Crystal & Symmetry & System & Functional & Remark & Calculated band gap [eV] & lab value \\
\hline
LiOsP2O6 & R3m & - & hybrid DFT (HSE06) & - & 1.59 & - \\
Sn2Cd3Te5 & R-3m & lattice fixed to that of Sn2Ge3Te5 & DFT (PBEsol) & - & 0.00 & - \\
W2ReSSe5 & Cm & (001) biaxial strain, ε = -1.5% & r2SCAN+D3(BJ) & - & 0.00 & - \\
TiPdGe & F-43m & - & SCAN & - & 0.85 & - \\
MgCd2Te3 & C222 & C222 order with 27% unlike pairs & DD-RSH-CAM+SOC & - & 1.51 & - \\
C8H14O4 & P1 & (010) biaxial strain, ε = -0.5% & HSE06+D3(BJ) & doubtful: the cell may not be fully relaxed & 6.79 & - \\
C15 NbCo2 & - & uniaxial strain ∥ [111]: -3.6% & DFT (r2SCAN) & - & 0.00 & unstrained NbCo2 (MgCu2 type, Fd-3m): band gap 0 eV (a metal, no gap) \\
Mn2Ag2AsS6 & C2/m & ferromagnetic & OFR2 & - & 0.00 & - \\